α-quartz SiO2 [P3221], Al on Si's site next to interstitial Na, charge -1, spin 1/2, about C1 symmetry, nucleus: Na with 6 O at 2.19 to 2.43 Å, part of the defect, 2.7 Å from the atom with the most spin
functional: r2SCAN on HSE06 geometries
remark: this charge is never the stable one
²³Na quadrupolar coupling constant C_Q: -3.95 MHz
Voronoi spin population of the atom: 0.004 electrons